Computed values

With DFT (r2SCAN), we obtain for Si6Ge5Sn (space group Pm, monoclinic) a lattice constant a of 6.898 Å, a lattice constant b of 3.981 Å and a lattice constant c of 9.737 Å.
Calculations on a substitutional Zn impurity at the Al site (Zn(Al)) (site 2 of 3) in FeAl6 (space group Cmcm, orthorhombic) (sublattice concentration 1/24) with DFT-PBEsol yield a substitution energy of -0.08 eV.
Calculations on RuNi4 (space group Immm, orthorhombic) with DFT (r2SCAN) yield a lattice constant a of 2.523 Å, a lattice constant b of 3.542 Å, a lattice constant c of 12.43 Å, a density of 10.04 g/cm³, a mean distance to the nearest neighbour of 2.456 Å and a shortest distance between two atoms of 2.446 Å.
Calculations on the (100) surface of Pb3Sn2SSe4 (space group I4/mmm) (8.5 Å film) with r²SCAN+rVV10 yield an electron affinity of 3.54 eV.
Calculations on a neutral Y-site vacancy (V(Y)) (site 1 of 2) in Y2ZnGa3 (space group P3m1, trigonal) (cell size N_atoms = 24) with DFT (r2SCAN) yield a density of states within about 0.4 eV of the Fermi level of 0.314 states/eV per atom.
Calculations on BaCu2O3 (space group P2/m) with hybrid DFT (HSE06) yield a computed band gap of 0.00 eV.
With hybrid DFT (HSE06), we obtain for Cu2BiInSe4 (space group I-42m, tetragonal) a computed widest gap near the Fermi level of 1.300 eV and a computed gap between filled and empty levels of 1.300 eV.
Calculations on SrMgAl4 (space group P-3m1, trigonal) with r²SCAN+rVV10 (remark: doubtful) yield a density of states within about 0.4 eV of the Fermi level of 0.465 states/eV per atom.
Calculations on a slab cut parallel to the (10-10) plane of Sc6Zr2Ag (film thickness ~15 Å, plane indexed on the ordered lattice) with HSEsol yield a computed band gap of 0.00 eV.
With DFT (r2SCAN), we obtain for hexagonal K3Bi(0001) (space group P6_3/mmc, hexagonal) (5.4 Å thick) an electron affinity of 1.70 eV.
With DFT (r2SCAN), we obtain for a substitutional Ge impurity at the Sc site (Ge(Sc)) (8-fold site) in Sc5Si3 (space group P6_3/mcm, hexagonal) (sublattice concentration 1/20) a substitution energy of 2.04 eV.
Calculations on AuCu3-type YbIn3(111) (7.9 Å thick) with hybrid DFT (HSE06) yield a density of states within about 0.2 eV of the Fermi level of 0.499 states/eV per atom.
Calculations on the (110) surface of Ca2LaCu (space group P4mm) (10.2 Å film) with DFT (r2SCAN) yield a mean distance to the nearest neighbour of 3.104 Å, a distance between the film's outermost nuclei of 8.053 Å and a shortest distance between two atoms of 2.863 Å.
Calculations on Ti2TaMoS8 (space group Imm2, orthorhombic) with PBEsol+DMFT yield a largest lasting moment of a d shell in the paramagnet of 0.121 μB, a largest instantaneous moment of a d shell of 1.752 μB and a mass enhancement of the quasiparticles of 1.068.
With BEEF-vdW, we obtain for Ti3Cu2O(001) (space group P4_132, cubic) (10.0 Å thick) a work function of 3.99 eV.
With HISS+SOC, we obtain for La2SnSe5(100) (space group Pbam, orthorhombic) (4.0 Å thick) a computed smallest direct gap of 1.808 eV.
With MACE-MPA-0 (machine-learned potential), we obtain for Sc5SbSe4 (space group Immm) a bulk modulus of 68 GPa.
With DFT (r2SCAN), we obtain for WPtCu(100) (space group P4/nmm, tetragonal) (5.5 Å thick) a work function of 4.67 eV.
With DFT-PBEsol, we obtain for Ba2ZnIn(110) (space group Fm-3m, cubic) (11.6 Å thick) a density of states within about 0.2 eV of the Fermi level of 0.873 states/eV per atom.
With HSE06+D3, we obtain for a nanosheet of Mg2SeI2 (space group P-3m1, trigonal) (3 layers thick) a cleavage energy of 0.16 J/m2.
Calculations on VGeSb(100) (space group P4/nmm, tetragonal) (9.0 Å thick) with DFT (r2SCAN) (remark: doubtful: it includes the strain energy of another functional's geometry) yield a surface energy of 1.18 J/m2.
With DFT (r2SCAN), we obtain for a neutral Hg-site vacancy (V(Hg)) (site 3 of 3) in ordered Cd0.4Hg0.6S0.6Se0.4 (space group Imm2, orthorhombic) (vs. pure elements, 30 atoms/cell) a formation energy of 2.74 eV.
With DFT (r2SCAN), we obtain for a substitutional Cs impurity at the Rb site (Cs(Rb)) (site 1 of 2) in Rb2LiVCl6 (space group R-3m, rhombohedral) (sublattice concentration 1/8) a lattice constant a of 7.065 Å, a lattice constant c of 35.02 Å, a mean distance from the doped site to its 12 nearest neighbours of 3.575 Å and a change in volume per atom of 0.877 %.
Calculations on a neutral Ta-site vacancy (V(Ta)) in TaRuPtPd (space group Pmmm, orthorhombic) (vs. pure elements, 32 atoms/cell) with DFT (r2SCAN) yield a formation energy of 3.80 eV.